Calculations on the neutral point defect H_i in Y2PdGa7 (space group #99) (30-atom cell, chemical potentials of the pure elements) with r2SCAN yield an E_form of 0.78 eV.
With HSE06, we obtain for the neutral point defect As_Sb (site 1 of 5) in In2Al4AsSb5 (space group #1) (24-atom cell, chemical potentials of the pure elements) (remark: doubtful: it includes the strain energy of another functional's geometry) an E_form of -0.38 eV.
With HSE06, we obtain for the neutral point defect Al_Ta in HfTaAl4 (space group #216) (24-atom cell, chemical potentials of the pure elements) (remark: doubtful: it includes the strain energy of another functional's geometry) an E_form of 1.55 eV.
Calculations on the neutral point defect Ni_Mn in MnNi6Zn (space group #123) (32-atom cell, chemical potentials of the pure elements) with PBEsol yield an E_form of 0.47 eV.
Calculations on the neutral point defect V_Cd (site 1 of 2) in Cd2HgZn3S6 (space group #156) (36-atom cell, chemical potentials of the pure elements) with r2SCAN+D4 (remark: doubtful) yield an E_form of 4.08 eV.
With rev-vdW-DF2, we obtain for a neutral Mg-on-Zn antisite (site 5 of 5) in MgZn5S2Se4 (space group Cm) (24-atom cell, from the pure elements) (remark: doubtful: it includes the strain energy of another functional's geometry) an E_form of -1.10 eV.
With r2SCAN+D4, we obtain for the neutral point defect Cd_Te (site 1 of 2) in Cd6SSe2Te3 (space group #115) (24-atom cell, chemical potentials of the pure elements) an E_form of 3.42 eV.
Calculations on the neutral point defect Ga_Ni (site 3 of 5) in CrNi14Ga (space group #123) (32-atom cell, chemical potentials of the pure elements) with PET-OMat-S (machine-learned potential) yield an E_form of -1.05 eV.
With PBEsol, we obtain for the neutral point defect Zn_Mg (site 2 of 3) in ordered Mg0.375Hg0.125Zn0.5Te (space group #156) (48-atom cell, chemical potentials of the pure elements) an E_form of 0.82 eV.
With SevenNet-0 (machine-learned potential), we obtain for the neutral point defect V_Zr (site 1 of 2) in ZrS2 (space group #12) (S-rich limit, 36-atom supercell) an E_form of 2.38 eV.
With rev-vdW-DF2, we obtain for the neutral point defect V_Pd in Pd3Te8 (space group #148) (Pd-rich limit, 33-atom supercell) (remark: doubtful: it includes the strain energy of another functional's geometry) an E_form of 1.17 eV.
With r2SCAN, we obtain for the neutral point defect Xe_i in BaOs4Sb12 (space group #204) (34-atom cell, chemical potentials of the pure elements) (remark: doubtful: the cell, or its vacuum, may be too small for this result) an E_form of 7.89 eV.
With PBEsol, we obtain for the neutral point defect V_Cu in K2CuP (space group #63) (32-atom cell, chemical potentials of the pure elements) (remark: doubtful) an E_form of 1.34 eV.
Calculations on the neutral point defect V_N (site 3 of 7) in HfZr5NbN7 (space group #160) (42-atom cell, chemical potentials of the pure elements) with r2SCAN yield an E_form of 2.35 eV.
Calculations on the neutral point defect Se_i in Mg2Pb5S4Se3 (space group #160) (42-atom cell, chemical potentials of the pure elements) with PBEsol yield an E_form of 1.55 eV.
Calculations on a neutral As vacancy (site 7 of 8) in In5Al3As8 (space group Cm) (32-atom cell, from the pure elements) with r2SCAN yield an E_form of 2.94 eV.
Calculations on the neutral point defect Ge_i in Y8Ge3TeSe4 (space group #166) (32-atom cell, chemical potentials of the pure elements) with PBEsol yield an E_form of 2.65 eV.
With HSE06, we obtain for the neutral point defect Ga_i in EuGa4 (space group #139) (Ga-rich limit, 25-atom supercell) (remark: doubtful: it includes the strain energy of another functional's geometry) an E_form of 3.90 eV.
Calculations on the neutral point defect Hf_i in La2HfRh4Ge3 (space group #115) (30-atom cell, chemical potentials of the pure elements) with HSE06 (remark: doubtful: it includes the strain energy of another functional's geometry) yield an E_form of 3.11 eV.
With r2SCAN, we obtain for the neutral point defect V_Pd (8-fold site) in LaPd4Zn (space group #65) (36-atom cell, chemical potentials of the pure elements) an E_form of 1.73 eV.
With LDA, we obtain for a neutral Cd vacancy in Mg3CdSe4 (space group P-43m) (32-atom cell, from the pure elements) (remark: doubtful: it includes the strain energy of another functional's geometry) an E_form of 4.13 eV.
With r2SCAN+D3(BJ), we obtain for the neutral point defect As_i in As2OS2 (space group #1) (30-atom cell, chemical potentials of the pure elements) an E_form of 1.93 eV.
Calculations on a neutral Sb vacancy (site 1 of 4) in In2AlPSb2 (space group Cm) (36-atom cell, from the pure elements) with MACE-MPA-0 (machine-learned potential) yield an E_form of 1.31 eV.
With r2SCAN, we obtain for the neutral point defect C_Si (site 2 of 3) in NbWSi3C5 (space group #156) (40-atom cell, chemical potentials of the pure elements) an E_form of 4.56 eV.